First-principles data

- Ti5RuAlC3 in R3m, No. 160: DFT-LDA mean density of states in a window of roughly ±0.2 eV centred on E_F 0.432 states/eV per atom
- Mn2Ir3Ni3 in P4mm: DFT (PBE) mean density of states in a window of roughly ±0.2 eV centred on E_F 0.856 states/eV per atom, spin polarization ratio near the Fermi energy 19.84 %, maximum atom-resolved spin moment 2.939 Bohr magnetons